| Crystal | Space group | Case | Theory | Remark | Ionisation energy [eV] |
|---|---|---|---|---|---|
| In2PbF4 | I4/mmm | sheet, 2 layers | HISS+SOC | - | 4.95 |
| SrRbCl₂Br(101) surface | P4/mbm | slab thickness = 4.7 Å | DFT (LDA) | - | 7.02 |
| CuNb2O6 | P-1 | (100) surface, 10.9 Å film | HLE16 | not the ground state | 8.22 |
| α-TeVO₄(001) surface | P2₁/c | slab thickness = 12.1 Å | r2SCAN+rVV10 | - | 5.26 |
| ordered Cd₀.₇₅Hg₀.₂₅Se(010) surface | Pmn2₁ | slab thickness = 14.9 Å | DFT-PBEsol | - | 5.60 |
| HgCdAsBr | Pmma | two-dimensional structure, 2-layer slab | HSE06+D3 | - | 6.03 |
| Cd2STe | Pmc21 | (010) surface, 7.5 Å film | HISS+SOC | - | 5.85 |
| SnPb₃SSe₃(010) surface | Cm | slab thickness = 8.5 Å | DFT-PBEsol | - | 4.52 |
| ReMoS₄ | - | two-dimensional structure | r2SCAN+SOC | - | 4.96 |
| InAl3N2As2 | P3m1 | (11-20) surface, 7.3 Å film | DFT-PBEsol | - | 5.01 |
| ZnCd₅S₂Se₄(101̄0) surface | P31m | slab thickness = 6.3 Å | DFT-r2SCAN | - | 6.04 |
| orthorhombic europium(III) fluoride(100) surface | - | slab thickness = 9.9 Å | DFT-r2SCAN | - | 7.25 |
| copper indium telluride (CuInTe₂) | Pmn2₁ | (100)-oriented surface, slab thickness = 6.6 Å | DFT-r2SCAN | - | 4.88 |
| AuBa₂O₂Br(112̄0) surface | R3̄m | slab thickness = 6.4 Å | DFT-r2SCAN | - | 3.60 |
| Li4ZnN2 | R-3m | (11-20) surface, 3.6 Å film | DFT-HSE06 | - | 3.58 |
| CoTeBr | C2/m | two-dimensional structure, 2-layer slab | rVV10 | - | 5.16 |